According to PBE+D3(BJ), Mo2W2S7Se (P3m1, No. 156) has a formation enthalpy of -0.95 eV/atom.

According to RPBE, ordered Al0.5Sc0.5N (P4/mmm, No. 123) has a formation enthalpy of -1.21 eV/atom.

At the MACE-MPA-0 (machine-learned potential) level, ordered Ta0.5Nb0.5P (R-3m, No. 166) shows a formation enthalpy of -0.54 eV/atom.

According to SCAN, SiGa (Fm-3m, No. 225) (remark: doubtful: it includes the strain energy of another functional's geometry) has a formation enthalpy of 0.41 eV/atom.

According to PBEsol, ordered InP0.375As0.625 (Amm2, No. 38) (ordered, space group Amm2, 42% unlike pairs) has a formation enthalpy of -0.19 eV/atom.

At the LDA level, ordered Ge1.5Si1.5N4 (R3, No. 146) (remark: doubtful: it includes the strain energy of another functional's geometry) shows a formation enthalpy of -0.89 eV/atom.

According to r2SCAN, ZrHfSr2O6 (I4/m, No. 87) has a formation enthalpy of -3.69 eV/atom.

According to MACE-MPA-0 (machine-learned potential), Ru2TiTa (P4/mmm, No. 123) has a formation enthalpy of -0.56 eV/atom.